Calculated properties

DFT-PBEsol run on LiLa4AuO8 in Cmmm, neutral H interstitial, 28-atom cell finished: largest host-atom relaxation distance = 0.348 Å
DFT-PBEsol run on α-quartz SiO2 in P3121, (0001) surface, 5.5 Å film finished: theoretical band gap = 3.54 eV; vs expt.: bulk SiO2 (quartz, P3121): band gap 9.0 eV (approximate)
PBE+D3(BJ) run on Cs4F2ICl in No. 83, tellurium atom occupying a chlorine lattice site (Te(Cl)), 1/4 substitution finished: total spin magnetic moment of the cell = 0.997 μ_B, largest on-site spin moment = 0.420 μ_B
DFT (LDA) run on ScGa3C3 in P-6m2, (11-20) surface, 5.1 Å film (remark: doubtful: it includes the strain energy of another functional's geometry) finished: surface formation energy = 1.02 J/m²
DFT-r2SCAN run on α-LaC2 finished: electronic density of states near the Fermi level (within about 0.4 eV) = 0.321 states/eV per atom
DFT-r2SCAN run on ordered SrTe0.75S0.25 in No. 221 finished: cell volume per atom = 35.4 Å³/atom
rev-vdW-DF2 run on ordered Sn0.5Ge0.5Se in No. 11, freestanding sheet, 2 layers thick finished: ⟨d_NN⟩ = 2.644 Å, distance between the outermost atomic planes = 19.81 Å, average spacing between neighboring layers = 11.35 Å
DFT-PBE run on ScInAlGaN4 in Pm finished: cell volume per atom = 13.1 Å³/atom
rev-vdW-DF2 run on WVS4 in No. 59, freestanding sheet, 1-layer-thick film finished: electronic DOS g(E_F) = 0.475 states/eV per atom
DFT (LDA) run on SrSnS3 in No. 62, (0 1 0) slab, 7.7 Å thick finished: ionization potential (IP) = 5.71 eV
revPBE run on Sc6InN7 in No. 71, neutral indium antisite on the scandium site (In(Sc)) (site 3 of 3), 28-atom cell, μ_i = μ_i(pure element) (remark: doubtful: it includes the strain energy of another functional's geometry) finished: formation energy = 4.79 eV
DFT-HSE06 run on InGaSSe in P-6m2, P substituting for Se, 1 in 8 (remark: doubtful) finished: total spin magnetic moment of the cell = 0.500 μ_B, largest on-site spin moment = 0.117 μ_B
DFT-PBEsol run on ordered AlAs0.5Sb0.5 in No. 8, (0 1 0) slab, 7.9 Å thick finished: theoretical band gap = 0.00 eV
PET-MAD-S 1.6+D3(BJ) (machine-learned potential) run on ordered W0.5Mo0.5Se2 in No. 187, neutral molybdenum vacancy defect (Vac(Mo)), referenced to the elemental phases, 24 atoms per supercell, biaxial ε_∥ = +0.75% in (0001) finished: formation energy = 5.06 eV
DFT-PBE run on Ta4RuNi in No. 97, (1 0 0) slab, 9.4 Å thick finished: work function = 4.01 eV
LDA (VWN) run on PdAu in No. 221 (remark: doubtful) finished: electronic density of states near the Fermi level (within about 0.2 eV) = 0.667 states/eV per atom
HSE06@PBE run on LiSbSe2 in No. 8, (0 1 0) slab, 11.4 Å thick finished: ionization potential (IP) = 5.27 eV
DFT-PBEsol run on Mn3Pt in No. 194, (0001) slab, 6.0 Å thick (remark: doubtful) finished: ⟨d_NN⟩ = 2.349 Å, film thickness t from the outermost nuclear positions = 3.942 Å, shortest interatomic distance d_min = 2.244 Å
DFT-PBEsol run on alpha-Sr2VO4 in No. 139, (0 0 1) slab, 18.8 Å thick finished: electronic density of states near the Fermi level (within about 0.2 eV) = 0.346 states/eV per atom, electron spin polarization in an energy window around E_F = 82.81 %, largest on-site spin moment = 0.729 μ_B
SevenNet-0 (machine-learned potential) run on ordered NiGe0.5Si0.5 in No. 31 finished: incompressibility = 148 GPa
rev-vdW-DF2 run on 2H-WTe2 in P63/mmc, neutral W-on-Te antisite, under -1.5% of biaxial strain in the (0001) plane, 24-atom cell finished: average outward breathing displacement of the defect's nearest neighbours = -0.255 Å, largest host-atom relaxation distance = 0.264 Å
DFT-PBE run on Cd2Mn3Te5 in R3m, (11-20) surface, 9.0 Å film (remark: not the ground state) finished: magnetic moment = 1.50 Bohr magnetons per atom
DFT-PBEsol run on α-RbC2N3, (1 0 0) slab, 8.6 Å thick finished: ionization potential (IP) = 6.26 eV
SevenNet-l3i5 (machine-learned potential) run on wurtzite InN in No. 186, carbon atom occupying a nitrogen lattice site (C(N)), 1/18 substitution finished: substitutional energy = 2.20 eV
PBEsol+D3 run on BiAl3O6 in No. 146, tin atom occupying a bismuth lattice site (Sn(Bi)), 1/4 substitution finished: total spin magnetic moment of the cell = 1 μ_B, largest on-site spin moment = 0.324 μ_B
rev-vdW-DF2 run on SnMoSe4 in No. 187 finished: a-axis length = 3.533 Å, length of lattice vector c = 12.72 Å
revPBE run on GaAl2N3 in P3m1, neutral Al vacancy (site 2 of 2), 24-atom cell (remark: doubtful: the moment doesn't fit the electron count, so bands are partly filled on this k-mesh) finished: total spin magnetic moment of the cell = 2.795 μ_B, largest on-site spin moment = 0.651 μ_B
Stillinger-Weber (force field) run on ordered Cd0.125Hg0.125Zn0.75Se in No. 8 finished: incompressibility = 62 GPa
PET-OMat-S (machine-learned potential) run on Ta2NbC3 in P-3m1 finished: single-crystal elastic constant C44 = 210.7 GPa, Hill-averaged Poisson ratio = 0.260, longitudinal sound speed in the polycrystalline material = 6.681 km/s, S-wave velocity of the polycrystalline material = 3.807 km/s, θ_D from elastic constants = 561.4 K
HSE06@PBE run on 3R-MoSe2, freestanding sheet, 1-layer-thick film finished: EA = 3.34 eV
DFT-PBE run on L12 AuPd3, (1 1 1) slab, 9.1 Å thick (remark: doubtful: it includes the strain energy of another functional's geometry) finished: surface formation energy = 1.16 J/m²
PBEsol+D3(BJ) run on Ga3AsSb2 in No. 119 finished: theoretical E_LUMO − E_HOMO = 0.000 eV